Simulation summary

We ran r2SCAN, against HSE06's band edges on a vacant O site (Va$_\text{O}$) in ordered Ba$_{0.5}$Ca$_{0.5}$ZrO$_{3}$ in Pmn2$_{1}$ and found that its oxygen vacancy donor level below the conduction band minimum is 0.78 eV and its distance of the deepest charge transition level from the closer band edge is 1.65 eV.

We ran r2SCAN, against HSE06's band edges on O vacancy in Hf3SnO8 in Cmmm and found that its oxygen vacancy donor level below the conduction band minimum is 2.02 eV and its distance of the deepest charge transition level from the closer band edge is 2.02 eV.

We ran r2SCAN, against HSE06's band edges on O vacancy in MgHfO3 in R-3 and found that its oxygen vacancy donor level below the conduction band minimum is 2.28 eV, its acceptor energy level E$_{A}$ measured from the top of the valence band is 5.90 eV and its distance of the deepest charge transition level from the closer band edge is 3.26 eV.

When a vacant O site (Va$_\text{O}$) in Y$_{3}$La$_{5}$O$_{12}$ in P1 is calculated with r2SCAN, against HSE06's band edges, the oxygen vacancy donor level below the conduction band minimum is 1.12 eV and the distance of the deepest charge transition level from the closer band edge is 2.34 eV.

When a vacant O site (Va$_\text{O}$) in ordered Hf$_{0.5}$Zr$_{0.5}$O$_{2}$ in P$\bar{4}$m2 is calculated with r2SCAN, against HSE06's band edges, the oxygen vacancy donor level below the conduction band minimum is 1.31 eV.

We ran r2SCAN, against HSE06's band edges on O vacancy in Li2HfO3 in C2/c and found that its oxygen vacancy donor level below the conduction band minimum is 1.44 eV and its acceptor energy level E$_{A}$ measured from the top of the valence band is 5.87 eV.

When O vacancy in Ba2HfTiO6 in Fm-3m is calculated with r2SCAN, against HSE06's band edges, the oxygen vacancy donor level below the conduction band minimum is 0.02 eV and the distance of the deepest charge transition level from the closer band edge is 0.73 eV.

We ran r2SCAN, against HSE06's band edges on a vacant O site (Va$_\text{O}$) in ScYCaO$_{4}$ in Pnma and found that its oxygen vacancy donor level below the conduction band minimum is 0.80 eV.